| crystal | symmetry | theory | isotropic shear modulus μ (Hill approximation) [GPa] | Hill-averaged Young's modulus [GPa] | single-crystal elastic constant C11 [GPa] | single-crystal elastic constant C12 [GPa] | single-crystal elastic constant C13 [GPa] | single-crystal elastic constant C33 [GPa] |
|---|---|---|---|---|---|---|---|---|
| BaAuP | I-4m2 | HISS | 32.56 | 83.50 | 108.2 | 43.18 | 34.23 | 136.5 |